Calculated properties

* (110) slab in vacuum with 10 cation layers cleaved from bulk rock-salt MgO (space group Fm-3m), 2×2 cell, with 5 H2O taken up on each face per 50 Å² cell: PBEsol on r²SCAN+rVV10 geometries (remark: not checked against measurements; some molecules are loosely bound and turn easily; sensitive to the arrangement of H) magnitude of the difference between its faces' vacuum levels 0.00 eV
* amorphous HfO2 between W(110) electrodes, O atom (bonded to 2 Hf at 2.15 to 2.26 Å and 3 W at 2.20 to 2.58 Å; 1.6 Å into the amorphous HfO2 from the electrode's outer plane) in a stack: LAK ΔSCF on r²SCAN geometries (remark: atoms' shifts narrowly missed their lab check; one small model of the interface; the stack has a lower, rebuilt form; the shift's zero is unsure by a few tenths of an eV) core-level O 1s binding-energy shift (relative to the mean line 3 to 5.5 Å from the metal in the amorphous HfO2) 0.49 eV